Calculated properties

At the rev-vdW-DF2//r²SCAN+rVV10 level, the etch step (*O)3Ge(OH) + HF(g) → (*O)3GeF + H2O(g) (HF replacing OH; Ge in place of the reacting Si atom) on single-silanol-terminated (101) surface of α-cristobalite SiO2 with a hydroxyl density of 4.9 nm⁻² (supercell cross-section 1.63 nm²) (remark: r2SCAN+rVV10 missed its lab check on barriers) shows an E_a (from the adsorbed state) of 0.85 eV, a transition-state energy minus the sum of the isolated reactant energies of 0.26 eV and a reverse barrier from the adsorbed products of 0.99 eV.
According to r²SCAN+rVV10, the reaction MoO2Cl2 → MoOCl2* + O* on Si(100)-(2×1), with one H on each dimer atom (1.18 nm² cell) (remark: this method missed its lab check on barriers; a lower, reacted state exists; a spin crossing wasn't calculated; a structure isn't fully relaxed; the path was followed in a higher electronic state) has an activation barrier relative to the adsorbed state of 1.13 eV.
According to ωB97M-V//r²SCAN+rVV10, the reaction Mo(MeCp)(CO)2(NO) → Mo(MeCp)(CO)(NO)* + CO (Mo(MeCp)(CO)2(NO) = dicarbonyl(methylcyclopentadienyl)(nitrosyl)molybdenum) on amorphous Si3N4 with surface densities of 4.3 NH2 and 4.3 NH per nm² (simulation cell cross-section 1.16 nm²) (remark: r2SCAN+rVV10 missed its lab check on barriers; its edge-sharing tetrahedra may be unusually reactive; one patch of a glass that a learned potential made; the slab has a lower form) has an activation barrier relative to the adsorbed state of 1.16 eV and a transition-state level, with the zero of energy at the separated reactants of 0.19 eV.
According to RPBE//r²SCAN+rVV10, the reaction SiCl2(g) + H* → SiHCl2* (insertion in a surface bond) at a surface Ge atom next to Si on Si(001) surface with a 2×1 surface unit cell and H termination (periodic surface cell, 2.36 nm²) (remark: not checked against measurements) has an E_a from the adsorbed state of 0.58 eV, a ΔE‡ measured from the infinitely separated reactants of 0.78 eV, a backward reaction barrier of 1.98 eV and an overall kinetic barrier (largest cumulative energy climb between any state and a later one) of 0.78 eV.
At the HSE06-D3(BJ)//r²SCAN+rVV10 with a ωB97M-V cluster correction level, the etch step (*Ge)2(*GeH)GeF + HF(g) → (*Ge)2GeF2 + *GeH2 (HF breaking the Ge-Ge dimer bond) on Ge(100)-(2×1), with one H on each dimer atom (1.28 nm² cell) (remark: r2SCAN+rVV10 missed its lab check on barriers) shows an E_a (from the adsorbed state) of 1.55 eV, a transition-state energy minus the sum of the isolated reactant energies of 1.12 eV and a ΔE‡_rev of 1.77 eV.
According to rev-vdW-DF2//r²SCAN+rVV10, the reaction [C5H7O2]* + Ru(tmm)(CO)3 → [C5H7O2]Ru(tmm)(CO)2* + CO (Ru(tmm)(CO)3 = tricarbonyl(trimethylenemethane)ruthenium) at a full inhibitor layer of acetylacetone (enol) (bound by Hacac → C5H7O2* + ½ H2; 3.4 per nm²) on bare TiN(100) (1.78 nm² cell) (remark: not checked against measurements; from a constrained structure, not a true saddle; its electronic state is in doubt) has an activation barrier relative to the adsorbed state of 5.37 eV.